ordered Cd0.8Mg0.2Te (space group R-3m, No. 166) | r²SCAN | ΔE_f: -0.51 eV per atom
Ba3As2 (barium arsenide) (space group P-3m1, No. 164) | DD-RSH-CAM | theoretical E_g^dir: 1.192 eV
CsKTeBr4I2 (space group I-4m2) | LDA (remark: doubtful: it includes the strain energy of another functional's geometry) | ΔE_f: -1.24 eV per atom
In (space group R-3m) | HSE12s (remark: without LO-TO splitting) | top zone-centre optical mode: 186 cm⁻¹
RbKNaP (rubidium potassium sodium phosphide) (space group P63mc, No. 186) | HSE | cell volume per atom: 32.4 Å³ per atom
NiSnO2 (nickel tin oxide) (space group P63/mmc, No. 194) | HSE (remark: not the ground state) | K_0: 147 GPa
Y-Mg-Al compound YMgAl (space group Imma, No. 74), on the lattice of CaMgAl | r²SCAN | electron-phonon resistivity at 300 K: 31.7 μΩ-cm
Zn5S2SeTe2 (space group R3m, No. 160) | Stillinger-Weber (force field) | cell volume per atom: 23.9 Å³ per atom
TiNbSiC (space group P63mc) | GGA-PBEsol | cell volume per atom: 13.1 Å³ per atom
PbZn3Te4 (lead zinc telluride) (space group P-43m, No. 215) | rev-vdW-DF2 | ΔE_f: -0.28 eV per atom
ZnCuAgSiSe4 (space group I-4, No. 82) | PET-MAD-S 1.6 (machine-learned potential) | cell volume per atom: 22.6 Å³ per atom
Au-Al compound Au4Al3 (space group I4/mmm, No. 139) | EAM (force field) (remark: doubtful: it relaxed to a cell whose proportions differ from the given one's by over 8%) | cell volume per atom: 17.5 Å³ per atom
AlGaCu2Se2S2 (space group P1, No. 1) | WC | m_e*: 0.14 mₑ
SrCa2S3 (space group P-3m1) | OFR2 | cell volume per atom: 23.8 Å³ per atom
Mg5ZnTe6 (magnesium zinc telluride) (space group P-31m, No. 162), -1% uniaxial strain along [0001] | PET-MAD-S 1.6 (machine-learned potential) | lowest zone-center optical phonon frequency (negative if imaginary): 52.80 cm⁻¹
NaLi2KI4 (sodium lithium potassium iodide) (space group I-42m, No. 121) | mBEEF (remark: doubtful) | m_h* (harmonic average over directions): 2.170 mₑ